Calculated properties

Q: What does r2SCAN+rVV10 give for Er2SiAt2 [P-3m1]?
A: The electron effective mass in the ab plane is 0.22 m_e and the m_e*[001] is 1.7 m_e.

Q: What does r2SCAN+rVV10 give for Eu2SiSe4 [P21/m]?
A: The electron effective mass m_e* at 2° from c is 0.38 m_e, the electron effective mass along b is 0.57 m_e and the CB effective mass m_e* at 2° from the a* direction is 0.64 m_e.

Q: What does r2SCAN give for BiMg2H [Pnma, no. 62]?
A: The electron effective mass along b is 0.23 m_e, the electron effective mass along the a axis is 0.42 m_e and the m_e*[001] is 0.44 m_e.

Q: What does r2SCAN+rVV10 give for C16H18Cl2N4 [P-1, no. 2]?
A: The CB effective mass m_e* at 15° from the a* direction is 1.1 m_e and the effective mass of electrons at an angle of 15° to the crystallographic b axis is 2.0 m_e.

Task: estimate the r2SCAN+rVV10 result for KHg2SnBr8 [P-1].
Answer: conduction-band effective mass at 21° from [101] 4.1 m_e, conduction-band effective mass at 23° from [1−1−1] 16 m_e and conduction-band effective mass at 13° from [110] 38 m_e

Task: estimate the r2SCAN+rVV10 result for Ag2Cs4SbP [Amm2, no. 38].
Answer: m_e*[001] 0.39 m_e, electron effective mass along the a axis 0.40 m_e and electron effective mass along b 0.56 m_e

Task: estimate the r2SCAN+rVV10 result for ZrIn2Hg2Cl6 [C2/m, no. 12].
Answer: electron effective mass m_e* at 6° from c 0.15 m_e, electron effective mass along b 1.6 m_e and CB effective mass m_e* at 6° from the a* direction 1.8 m_e

Q: What does r2SCAN+U give for PuIn2NiO8 [C2/m, no. 12]?
A: The electron effective mass along b is 0.62 m_e, the conduction-band effective mass at 3° from the normal to the (001) plane is 3.7 m_e and the electron effective mass along a direction 3° from [100] is 9.2 m_e.

Q: What does r2SCAN+rVV10 give for nido-hexaborane [Cmc21, no. 36]?
A: The electron effective mass along b is 0.81 m_e, the electron effective mass along the a axis is 2.3 m_e and the m_e*[001] is 2.6 m_e.

Task: estimate the r2SCAN+rVV10 result for C9H11CdCl2NO6 [P-1, no. 2].
Answer: electron effective mass along a direction 25° from [100] 2.7 m_e, electron effective mass m_e* at 16° from c 7.8 m_e and electron effective mass at 9° from the normal to the ac plane 17 m_e

Q: What does r2SCAN+rVV10 give for UK3Sb2Se6 [C2/m, no. 12]?
A: The electron effective mass along the a axis is 0.49 m_e, the electron effective mass along b is 0.50 m_e and the m_e* (⊥ ab) is 14 m_e.

Q: What does r2SCAN+rVV10 give for TlGeICl2 [Cm, no. 8]?
A: The m_e*[001] is 0.055 m_e, the electron effective mass m* parallel to the reciprocal axis a* is 1.6 m_e and the electron effective mass along b is 1.7 m_e.

Q: What does r2SCAN+rVV10 give for SnHfS3 [P21/m, no. 11]?
A: The electron effective mass along b is 0.36 m_e, the m_e*[001] is 1.5 m_e and the electron effective mass m* parallel to the reciprocal axis a* is 4.5 m_e.

Q: What does r2SCAN give for Sc2CaSe4 [Cmcm, no. 63]?
A: The electron effective mass along the a axis is 0.33 m_e, the electron effective mass along b is 0.99 m_e and the m_e*[001] is 1.6 m_e.

Q: What does r2SCAN give for Ag3Na2F8 [P-1, no. 2]?
A: The effective mass of electrons at an angle of 19° to the crystallographic b axis is 4.6 m_e and the conduction-band effective mass at 18° from [11−1] is 13 m_e.

Q: What does r2SCAN+rVV10 give for C12H9InO6 [Pmc21, no. 26]?
A: The electron effective mass along the a axis is 4.0 m_e, the electron effective mass along b is 5.0 m_e and the m_e*[001] is 7.7 m_e.

Task: estimate the r2SCAN result for InMgIO6 [P-31c, no. 163].
Answer: electron effective mass in the ab plane 0.37 m_e and m_e*[001] 0.40 m_e

Q: What does r2SCAN+rVV10 give for RuKCl6 [R-3, no. 148]?
A: The electron effective mass in the ab plane is 6.5 m_e and the m_e*[001] is 6.5 m_e.

Q: What does r2SCAN+rVV10 give for HgPbTl2Cl4 [C2/m, no. 12]?
A: The electron effective mass along b is 0.34 m_e, the CB effective mass m_e* at 18° from the a* direction is 0.36 m_e and the electron effective mass m_e* at 18° from c is 0.53 m_e.

Task: estimate the r2SCAN+rVV10 result for Ca3Rb4Br10 [I4/mmm, no. 139].
Answer: electron effective mass in the ab plane 0.38 m_e and m_e*[001] 0.40 m_e

Task: estimate the r2SCAN+U result for MoSnBiO6 [P42nm, no. 102].
Answer: electron effective mass in the ab plane 2.2 m_e and m_e*[001] 4.9 m_e

Q: What does r2SCAN+U+rVV10 give for Cs3MnBr5 [I4/mcm]?
A: The electron effective mass in the ab plane is 4.8 m_e and the m_e*[001] is 1.9 m_e.

Task: estimate the r2SCAN result for TaCdO3F [P21/m, no. 11].
Answer: electron effective mass along a direction 3° from [100] 0.52 m_e, electron effective mass along b 0.58 m_e and conduction-band effective mass at 3° from the normal to the (001) plane 1.2 m_e

Task: estimate the r2SCAN result for V2Ca3O3S4 [P63, no. 173].
Answer: electron effective mass in the ab plane 5.4 m_e and m_e*[001] 2.9 m_e

Q: What does r2SCAN+rVV10 give for Tl2ZrB2O6 [R-3m, no. 166]?
A: The electron effective mass in the ab plane is 1.4 m_e and the m_e*[001] is 0.79 m_e.

Task: estimate the r2SCAN+rVV10 result for C9H24Al2N2 [P2/c, no. 13].
Answer: electron effective mass along b 0.70 m_e, electron effective mass along a direction 15° from [100] 0.71 m_e and conduction-band effective mass at 15° from the normal to the (001) plane 0.99 m_e

Q: What does r2SCAN+rVV10 give for PdSe2S4Br2 [P-1, no. 2]?
A: The conduction-band effective mass at 14° from [1−10] is 0.50 m_e, the conduction-band effective mass at 15° from [01−1] is 4.1 m_e and the conduction-band effective mass at 31° from [111] is 14 m_e.

Q: What does r2SCAN give for K2HF [R-3m]?
A: The electron effective mass in the ab plane is 0.63 m_e and the m_e*[001] is 0.51 m_e.

Q: What does r2SCAN give for Pu2SrCs2O7 [I4/mmm, no. 139]?
A: The electron effective mass in the ab plane is 5.7 m_e.

Q: What does r2SCAN+U give for FeInF3 [I4/mcm]?
A: The electron effective mass in the ab plane is 0.36 m_e and the m_e*[001] is 0.74 m_e.

Task: estimate the r2SCAN result for Tm2S3 [R-3c].
Answer: electron effective mass in the ab plane 0.84 m_e and m_e*[001] 1.7 m_e

Task: estimate the r2SCAN+rVV10 result for AgCs3Se2 [R-3c, no. 167].
Answer: electron effective mass in the ab plane 0.49 m_e and m_e*[001] 0.28 m_e